Simulation summary

Crystal, System, Functional, Remark, "Built-in voltage (top electron barrier minus bottom, at zero displacement field) [V]"
"shorted FeCAP made of (001)-oriented Pca21 Hf₀.₅Zr₀.₅O₂ and (111)-oriented, titanium-terminated TiN electrodes", "8 cation planes thick, ordered alloy, rock-salt TiN strained to fit the film, abrupt single-domain model, polarization counted from cubic fluorite, with 1/2 H added for each outermost cation at its top interface", LDA on r²SCAN+rVV10 geometries, "not checked against measurements; such voltages were far off in lab checks, mostly with the wrong sign", 0.49
short-circuited Ru/wz-Al₀.₆₇Sc₀.₃₃N/Ru heterostructure with all layers (0001)-oriented, "8 cation planes thick, ordered alloy with zigzag chains of the rarer cation, hcp Ru strained to fit the film, abrupt single-domain model, with 1/3 N removed for each outermost cation at its top interface", PBEsol on r²SCAN+rVV10 geometries, "not checked against measurements; such voltages were far off in lab checks, mostly with the wrong sign", -0.45
polar o-phase (Pca21) Hf₀.₅Zr₀.₅O₂ (111) layer between two grounded Pt (111) contacts, "6 cation planes thick, ordered alloy, fcc Pt strained to fit the film, abrupt single-domain model, polarization counted from cubic fluorite, with Ta in place of all the outermost cations and 1/2 O added for each outermost cation at its top interface", PBEsol on r²SCAN+rVV10 geometries, "not checked against measurements; an electrode reconstructed; such voltages were far off in lab checks, mostly with the wrong sign", -0.32
"MFM capacitor at 0 V (ferroelectric: tetragonal P4mm PbZr₀.₅Ti₀.₅O₃ (001), both electrodes: Pt (001))", "16 cation planes thick, ending in (Zr,Ti)O2 below and PbO above, ordered alloy, fcc Pt strained to fit the film, abrupt single-domain model", r²SCAN+rVV10, "not checked against measurements; such voltages were far off in lab checks, mostly with the wrong sign", 0.45
a shorted capacitor of polar (Pca21) ZrO2 (001) between Mo(110) electrodes, "8 cation planes thick, bcc Mo strained to fit the film, abrupt single-domain model, polarization counted from cubic fluorite, with 1/2 O added and 1/2 H added for each outermost cation at its top interface", LDA on r²SCAN+rVV10 geometries, "not checked against measurements; such voltages were far off in lab checks, mostly with the wrong sign", -0.10